First-principles data

TaP2 (space group P-1) | GAM | calculated energy band gap: 0.00 eV